compound, space group, system, method, remark, result
I-copper tungsten sulfide, "I-42m, No. 121", P substitutional on S, r²SCAN+rVV10 with HSE06 band edges, -, number of unpaired electrons (q = +1) 0.00; number of unpaired electrons (q = 0) 1; number of unpaired electrons (q = -1) 0.00
Cd3O2S, "Cc, No. 9", O interstitial, r²SCAN with HSE06 band edges, -, number of unpaired electrons (q = +2) 2; number of unpaired electrons (q = +1) 1; number of unpaired electrons (q = 0) 0.00
beta-GeSe2, P21/c, "Ge on Se's site, site 4e at 0.17 0.02 0.19", r²SCAN+rVV10 with HSE06 band edges, -, number of unpaired electrons (q = +2) 0.00; number of unpaired electrons (q = 0) 0.00; number of unpaired electrons (q = -1) 1; number of unpaired electrons (q = -2) 0.00
In3GaO6, "R-3, No. 148", "Mg substitutional on Ga, site 3a at 0 0 0", r²SCAN with HSE06 band edges, -, number of unpaired electrons (q = +1) 0.00; number of unpaired electrons (q = 0) 1; number of unpaired electrons (q = -1) 0.00
InAl2As3, "Cc, No. 9", "As-site vacancy, site 4a at 0.14 0.09 0.39", r²SCAN+rVV10 with HSE06 band edges, -, number of unpaired electrons (q = +1) 0.00; number of unpaired electrons (q = 0) 1; number of unpaired electrons (q = -1) 0.00; number of unpaired electrons (q = -2) 1; number of unpaired electrons (q = -3) 0.00
MgTi2O2(PO4)2, "P21/c, No. 14", Li substitutional on Mg, r²SCAN with HSE06 band edges, further charges may be stable, number of unpaired electrons (q = 0) 1; number of unpaired electrons (q = -1) 0.00
strontium disulfide (SrS2), "I4/mcm, No. 140", Se substitutional on S, r²SCAN with HSE06 band edges, -, number of unpaired electrons (q = 0) 0.00; number of unpaired electrons (q = -1) 1; number of unpaired electrons (q = -2) 0.00
GaSe2, "P1, No. 1", "Sb substitutional on Se, site 1a at 0.4 0.49 0.43", r²SCAN+rVV10 with HSE06 band edges, -, number of unpaired electrons (q = +1) 0.00; number of unpaired electrons (q = 0) 1; number of unpaired electrons (q = -1) 0.00
In2Ti2O7, "C2/m, No. 12", Nb substitutional on Ti, r²SCAN with HSE06 band edges, further charges may be stable, number of unpaired electrons (q = +1) 0.00; number of unpaired electrons (q = 0) 1
Mg3ZnTe4, "P-43m, No. 215", Te interstitial, r²SCAN+rVV10 with HSE06 band edges, -, number of unpaired electrons (q = +2) 0.00; number of unpaired electrons (q = +1) 1; number of unpaired electrons (q = 0) 0.00; number of unpaired electrons (q = -2) 0.00
silicon-I, -, In on a lattice site, r²SCAN with HSE06 band edges, further charges may be stable, number of unpaired electrons (q = 0) 1; number of unpaired electrons (q = -1) 0.00
Ga3AlP4, "P-43m, No. 215", P interstitial, r²SCAN with HSE06 band edges, -, number of unpaired electrons (q = +1) 0.00; number of unpaired electrons (q = 0) 1; number of unpaired electrons (q = -1) 0.00
chalcopyrite magnesium germanium arsenide, -, Ge-site vacancy, r²SCAN with HSE06 band edges, further charges may be stable, number of unpaired electrons (q = +2) 0.00; number of unpaired electrons (q = +1) 1; number of unpaired electrons (q = 0) 0.00; number of unpaired electrons (q = -2) 0.00
AlSnSbO6, "P-31c, No. 163", Si substitutional on Sb, r²SCAN with HSE06 band edges, further charges may be stable, number of unpaired electrons (q = 0) 1; number of unpaired electrons (q = -1) 0.00
Ba3Ca2Si2N6, "C2/c, No. 15", "N-site vacancy, site 8f at 0.06 0.45 0.37", r²SCAN with HSE06 band edges, -, number of unpaired electrons (q = +3) 0.00; number of unpaired electrons (q = +2) 1; number of unpaired electrons (q = +1) 0.00; number of unpaired electrons (q = 0) 1
CuAu-ordered GaAlN2, "P-4m2, No. 115", Mg substitutional on Al, r²SCAN with HSE06 band edges, further charges may be stable, number of unpaired electrons (q = 0) 1; number of unpaired electrons (q = -1) 0.00
Y3Au3Bi4, "I-43d, No. 220", Bi-site vacancy, r²SCAN+rVV10 with HSE06 band edges, -, number of unpaired electrons (q = +1) 0.00; number of unpaired electrons (q = 0) 1
HgCd3Cl8, "R-3m, No. 166", "O substitutional on Cl, site 18h at 0.16 0.84 0.58", r²SCAN+rVV10 with HSE06 band edges, -, number of unpaired electrons (q = +2) 1; number of unpaired electrons (q = +1) 0.00; number of unpaired electrons (q = 0) 1; number of unpaired electrons (q = -1) 0.00
BaMgAsF, "P4/nmm, No. 129", As-site vacancy, r²SCAN with HSE06 band edges, further charges may be stable, number of unpaired electrons (q = +2) 1; number of unpaired electrons (q = +1) 0.00; number of unpaired electrons (q = 0) 1
Ge5Si11, "P1, No. 1", "Ge-site vacancy, site 1a at 0.49 0.43 0.69", r²SCAN with HSE06 band edges, -, number of unpaired electrons (q = +1) 1; number of unpaired electrons (q = 0) 0.00; number of unpaired electrons (q = -1) 1
GaVO4, Cmcm, Ga on V's site, r²SCAN with HSE06 band edges, -, number of unpaired electrons (q = +1) 1; number of unpaired electrons (q = 0) 0.00; number of unpaired electrons (q = -1) 1; number of unpaired electrons (q = -2) 0.00
NaAgZnF4, Imma, "O on F's site, site 8h at 0 0.05 0.24", r²SCAN with HSE06 band edges, further charges may be stable, number of unpaired electrons (q = 0) 1; number of unpaired electrons (q = -1) 0.00
Ba4Sn3O10, "I4/mmm, No. 139", O interstitial, r²SCAN with HSE06 band edges, further charges may be stable, number of unpaired electrons (q = +1) 1; number of unpaired electrons (q = 0) 0.00; number of unpaired electrons (q = -2) 0.00
Ga3AlO6, "P-1, No. 2", "F substitutional on O, site 2i at 0.23 0.33 0.39", r²SCAN with HSE06 band edges, further charges may be stable, number of unpaired electrons (q = +1) 0.00; number of unpaired electrons (q = 0) 1
Ba3W2O9, "R-3c, No. 167", "C substitutional on O, site 36f at -0.0 0.16 0.09", r²SCAN with HSE06 band edges, further charges may be stable, number of unpaired electrons (q = +4) 0.00; number of unpaired electrons (q = +3) 1; number of unpaired electrons (q = +2) 0.00; number of unpaired electrons (q = -1) 1; number of unpaired electrons (q = -2) 0.00
Ca2ThSi8O20, "I422, No. 97", Th antisite on the Ca site, r²SCAN with HSE06 band edges, further charges may be stable, number of unpaired electrons (q = +2) 0.00; number of unpaired electrons (q = +1) 1
SrSnS3, Pnma, Sb on Sn's site, r²SCAN with HSE06 band edges, -, number of unpaired electrons (q = +1) 0.00; number of unpaired electrons (q = 0) 1; number of unpaired electrons (q = -1) 0.00
Ti3O3N2, "Cm, No. 8", "Nb substitutional on Ti, site 2a at 0.73 0 0.89", r²SCAN with HSE06 band edges, further charges may be stable, number of unpaired electrons (q = +1) 0.00; number of unpaired electrons (q = 0) 1
orthorhombic antimony selenide, "Pnma, No. 62", Sb interstitial, r²SCAN+rVV10 with HSE06 band edges, "further charges may be stable; The perfect crystal gains by a distortion that a defect or a carrier set off in another calculation, so it is probably unstable at 0 K, and these numbers are for the undistorted form", number of unpaired electrons (q = +3) 0.00; number of unpaired electrons (q = +1) 0.00; number of unpaired electrons (q = 0) 1
silver metagermanate (Ag2GeO3), "P212121, No. 19", Ge-site vacancy, r²SCAN with HSE06 band edges, -, number of unpaired electrons (q = +1) 1; number of unpaired electrons (q = 0) 0.00; number of unpaired electrons (q = -1) 1
kesterite CZTSe, "I-4, No. 82", Fe substitutional on Sn, r²SCAN with HSE06 band edges, further charges may be stable, number of unpaired electrons (q = -1) 5
chalcopyrite beryllium silicon nitride, -, N interstitial, r²SCAN with HSE06 band edges, further charges may be stable, number of unpaired electrons (q = +3) 0.00; number of unpaired electrons (q = +2) 1; number of unpaired electrons (q = +1) 2; number of unpaired electrons (q = 0) 1; number of unpaired electrons (q = -1) 0.00